Crystal  Case  Theory  Average QTAIM atomic charge of Ba [e]  Average QTAIM atomic charge of Hf [e]  Average QTAIM atomic charge of O [e]
monoclinic HfO₂, space group P21/c, doped with barium (3.12% of cation sites) and containing 1.56% compensating oxygen vacancies  clamped to the polar phase's (001) plane at +1% biaxial strain, in its own lowest orientation, one quasi-random Hf31BaO63 cell  r2SCAN+rVV10  1.54  2.72  -1.36